{"compound": "GaSrY", "space_group": "I4/mmm", "method": "HSE06 hybrid DFT", "mean atomic volume [Å3/atom]": 33}